## Ru2Al3 [I4/mmm], (110) surface, 8.7 Å film
HSE06 results
remark: doubtful: it includes the strain energy of another functional's geometry
γ_surf: 2.32 J m⁻²

## tetragonal SrMg₅ [P4/mmm], neutral magnesium-site vacancy (site 2 of 3), 54-atom cell
HSE06 results
D(E) averaged from about 0.4 eV below to about 0.4 eV above EF: 0.418 states/eV per atom

## monoclinic Ga₃Al₄P₃Sb₄ [Cm], neutral gallium-site vacancy (next to 2 P and 2 Sb), 42-atom cell, from the pure elements
LDA results
remark: doubtful: it includes the strain energy of another functional's geometry
energy of formation: 2.71 eV

## cubic LaN₂ [Fm-3m]
r²SCAN results
lattice parameter along the a axis: 5.836 angstrom
mass density: 5.577 g/cm³
average distance from each atom to its closest neighbor: 2.527 angstrom
separation of the closest pair of atoms: 2.527 angstrom

## hexagonal Sr₃Ni [P6₃22]
r²SCAN results
remark: doubtful: the average over energy may be far from the value at the Fermi level itself, and can even change the other way
D(E) averaged from about 0.4 eV below to about 0.4 eV above EF: 0.668 states/eV per atom

## orthorhombic CsRbSr₂Cl₆ [Cmmm]
mBEEF results
remark: doubtful
reciprocal of the direction-averaged inverse hole effective mass: 2.024 m_e

## tetragonal Ti₂MnPt₂PdAl₂ [P-4m2], neutral platinum-on-palladium antisite defect, 32-atom cell, from the pure elements
PBEsol results
energy of formation: -0.26 eV

## Mg2MoPd9 [P4/mmm], neutral Pd-on-Mo antisite, 48-atom cell
PBEsol results
D(E) averaged from about 0.4 eV below to about 0.4 eV above EF: 0.836 states/eV per atom

## hexagonal Ni₆AuIn₄Bi [P-6m2], lead-on-indium substitution (site 2 of 3), 1 in 12
HSE06 results
D(E) averaged from about 0.4 eV below to about 0.4 eV above EF: 0.360 states/eV per atom

## orthorhombic Pt₃Au [Pmmm], neutral gold-on-platinum antisite defect (next to 2 Au and 10 Pt), 32-atom cell
r²SCAN results
average nearest-neighbor outward relaxation at the defect site: 0.021 angstrom
maximum host-atom displacement: 0.031 angstrom

## TaCuZn2 [P4mm], Hg substituting for Zn (next to 4 Ta and 8 Zn), 1 in 16
r²SCAN-L results
remark: doubtful: it includes the strain energy of another functional's geometry
substitution energy E_sub: 0.98 eV

## CaAuAgIn [F-43m], (110) surface, 9.8 Å film
r²SCAN results
average distance from each atom to its closest neighbor: 2.905 angstrom
film thickness measured between the outermost atomic centers: 8.340 angstrom
separation of the closest pair of atoms: 2.872 angstrom

## cubic TiAs [P2₁3]
MACE-MPA-0 (machine-learned potential) results
E_form: -0.83 eV per atom
measured: TiAs (P63/mmc): formation enthalpy -35.8 kcal/mol, or -0.776 eV/atom (298 K)

## monoclinic Sc₆GeSe₂S₃ [C2/m]
PET-OMat-S (machine-learned potential) results
GH: 48.24 GPa
E_VRH: 121.6 GPa
VRH Poisson's ratio: 0.260
polycrystalline P-wave velocity: 5.896 km s⁻¹
speed of sound (shear waves, polycrystal): 3.357 km s⁻¹
Debye temperature derived from elastic moduli: 414.3 K

## CdI2-type TiTe₂, antimony-on-titanium substitution, 1 in 9
r²SCAN+D3(BJ) results
lattice parameter along the a axis: 3.858 angstrom
c-axis length: 6.491 angstrom
average of the 6 shortest interatomic distances from the doping site: 2.930 angstrom
volume change per atom: 3.268 %

## NaAgIn2Te4 [I-42m]
r²SCAN results
cell volume per atom: 36.0 Å³ per atom

## Ga3AlP2Sb2 [Pm]
r²SCAN results
remark: doubtful: the gap is so narrow that the bands may be inverted
reciprocal of the direction-averaged inverse hole effective mass: 0.144 m_e

## CaPd2GaGe [P4/nmm], (100) surface, 4.2 Å film
HSE06 results
computed band gap Eg: 0.00 eV

## RuPdGaAl [F-43m], Ni substituting for Al, 25% Ni
HSE06 results
D(E) averaged from about 0.4 eV below to about 0.4 eV above EF: 0.390 states/eV per atom

## monoclinic SrCa₃Au₂O₄Cl₂ [Pm]
PBEsol results
remark: doubtful
effective mass of electrons: 0.55 m_e

## cubic CsVN₂ [Fd-3m], neutral vanadium-site vacancy, 32-atom cell, from the pure elements
MACE-MPA-0 (machine-learned potential) results
energy of formation: 7.36 eV

## monoclinic Ta₂MoS₅Se [Cm]
HSE06+D3(BJ) results
D(E) averaged from about 0.4 eV below to about 0.4 eV above EF: 0.437 states/eV per atom

## (10-10) hexagonal Sc₃PtZn₃Si₂ surface [P-62m], 22.5 Å film
PBEsol results
γ_surf: 1.72 J m⁻²

## (110) orthorhombic Ti₃Mo surface [Imma], 6.8 Å film
r²SCAN results
vacuum work function: 4.51 eV

## trigonal BaGaP₂O₈ [P-3], germanium-on-phosphorus substitution, 1 in 6
HSE06 results
D(E) averaged from about 0.4 eV below to about 0.4 eV above EF: 0.541 states/eV per atom

## (100) tetragonal ScPd₇As₂ surface [I4/mmm], 6.0 Å film
PBEsol results
D(E) averaged from about 0.2 eV below to about 0.2 eV above EF: 0.494 states/eV per atom

## monoclinic Ge₂BiSb₃Te₈ [Cm], lead-on-antimony substitution (site 2 of 3), 1 in 9
HSE06 results
computed largest gap near EF: 0.279 eV
computed HOMO-LUMO energy gap ΔEHL: 0.000 eV

## monoclinic In₆P₃AsSb₂ [Pm], nitrogen-on-phosphorus substitution (site 2 of 3), 1 in 6
HSE06 results
computed HOMO-LUMO energy gap ΔEHL: 0.099 eV

## tetragonal V₄Pt₅Pd [P4/mmm]
LDA results
E_form: -0.53 eV per atom

## (110) monoclinic La₃CuO₆ surface [P2/m], 6.3 Å film
MACE-MPA-0+D3(BJ) (machine-learned potential) results
γ_surf: 0.91 J m⁻²

## BeCu2GeSe4 [I-42m], P substituting for Se, 1 in 16
r²SCAN results
D(E) averaged from about 0.4 eV below to about 0.4 eV above EF: 0.247 states/eV per atom

## hexagonal Ni₃Si [P6₃/mmc], aluminum-on-nickel substitution, 1 in 18
PBEsol+DMFT results
largest lasting magnetic moment of any d shell in the paramagnetic regime: 0.068 μB
highest instantaneous on-site magnetic moment of the d electrons: 0.997 μB